DFT results

## monoclinic Sn$_3$IrLa$_3$ (C2/m), 119Sn Mössbauer spectroscopy
r2SCAN results
mean isomer shift against CaSnO3 or SnO2: 1.89 mm/s

## tetragonal V$_2$BiLaO$_8$ (I$\bar{4}$m2)
r2SCAN shifted to the HSE06 gap + spin-orbit coupling results
refractive index at long wavelengths: 2.16
electronic permittivity: 4.65
refractive index at 589 nm: 2.23
birefringence at long wavelengths: 0.208
birefringence at 589 nm: 0.234
Abbe number: 21